1. LaInOSe2 (space group P4/nmm), (101) surface, 7.8 Å film: GGA-PBEsol ionization energy 4.15 eV
2. IrSbS (100) (space group No. 29), 12.1 Å film: TASK ionization energy 4.87 eV
3. RbKCdO2 (110) (space group No. 107), 5.6 Å film: GGA-PBEsol ionization energy 3.85 eV
4. Ag2SiTe3 (010) (space group No. 14), 3.6 Å film: EV93 ionization energy 4.84 eV
5. CsRb2LaF6 (010) (space group No. 12), 10.5 Å film: r2SCAN+SOC ionization energy 7.33 eV
6. GaAlSb2 (110) (space group No. 122), 13.0 Å film: HISS+SOC ionization energy 5.14 eV
7. CoAlCl6, sheet: GGA-PBEsol ionization energy 6.78 eV
8. CsCuBr3 (space group I4/mmm), (100) surface, 7.3 Å film: LDA ionization energy 6.32 eV